{"formula": "isolated Mo adatom on one pseudomorphic Mo layer grown on Ta(110)", "xc": "DFT-PBEsol", "remark": "not checked against measurements; the added element's arrangement is assumed", "adatom migration barrier for hopping in the most favourable direction [eV]": 0.690, "adatom–substrate atom exchange barrier [eV]": 1.271}
{"formula": "Ru monomer on bare TiN(100)", "xc": "rev-vdW-DF2", "remark": "the same calculation in r2SCAN+rVV10 missed its lab check on barriers", "adatom migration barrier for hopping in the most favourable direction [eV]": 0.317}
{"formula": "Cu adatom (single) on Cu(111), top layer Cu_3Bi in composition", "xc": "DFT-PBEsol", "remark": "not checked against measurements; the added element's arrangement is assumed", "adatom migration barrier for hopping in the most favourable direction [eV]": 0.440, "adatom–substrate atom exchange barrier [eV]": 0.769}
{"formula": "isolated Cu adatom on Hf(0001)", "xc": "r2SCAN+rVV10", "remark": "this method missed its lab check on barriers; the slab's magnetism may be an artefact", "adatom migration barrier for hopping in the most favourable direction [eV]": 0.110}
{"formula": "isolated O adatom on Ru(0001)", "xc": "RPBE", "remark": "the same calculation in r2SCAN+rVV10 missed its lab check on barriers", "adatom migration barrier for hopping in the most favourable direction [eV]": 0.633}
{"formula": "single Rh_ad on clean NiSi(010) (standard Pnma setting, b shorter than a and c)", "xc": "r2SCAN+rVV10", "remark": "this method missed its lab check on barriers; probably depends on the cell's size; the thin slab distorts; the surface is metastable, as it has a lower form", "adatom migration barrier for hopping in the most favourable direction [eV]": 1.349}
{"formula": "single Ru adatom on W(110) covered by one pseudomorphic Mo layer", "xc": "DFT-PBEsol", "remark": "not checked against measurements; the added element's arrangement is assumed", "adatom migration barrier for hopping in the most favourable direction [eV]": 0.745}
{"formula": "single ruthenium adatom on Mo(110) whose surface layer is a quarter Bi", "xc": "DFT-PBEsol", "remark": "not checked against measurements; the adatom is metastable, as it's lower once it enters or rearranges the surface; it may sink or react before it hops; the adatom is partly embedded, or the surface buckles under it; the added element's arrangement is assumed", "adatom migration barrier for hopping in the most favourable direction [eV]": 1.287, "adatom–substrate atom exchange barrier [eV]": 0.184}